DFT results

formula & space group & case & method & remark & result \\
\hline
MgCaCl4 & P2/m & sheet, 2 layers & PET-OMat-S+D3(BJ) (machine-learned potential) & - & cleavage energy 0.20 J/m2 \\
GeSi$_3$ & P2$_1$/m & (010)-oriented surface, 7.8 Å layer with hydrogen surface passivation & DFT-HSE06 & - & calculated band gap 2.36 eV \\
GeNi$_2$Si & Pmn2$_1$ & - & PET-OMat-S (machine-learned potential) & - & bulk modulus 148 GPa \\
CNNbTa & P3m1 & - & DFT-PBEsol & - & density 11.66 g/cm³; mean distance to the nearest neighbour 2.196 Å; mean distance from N to its 6 nearest neighbours 2.224 Å; mean distance from C to its 6 nearest neighbours 2.190 Å \\
wurtzite magnesium telluride & - & (11$\bar{2}$0)-oriented surface, film thickness 13.8 Å & PBE+D3(BJ) & doubtful: it includes the strain energy of another functional's geometry & surface energy 0.44 J/m2 \\
ScAlN2 & R-3m & (11-20) surface, 4.5 Å film & DFT-PBEsol & - & ionization potential 3.65 eV \\
B2 MgAu & Pm-3m & (110) surface, 11.5 Å film & DFT-PBEsol & - & surface energy 0.96 J/m2 \\
Fe5Rh4Co & P4/m & - & MACE-MPA-0 (machine-learned potential) & - & bulk modulus 203 GPa \\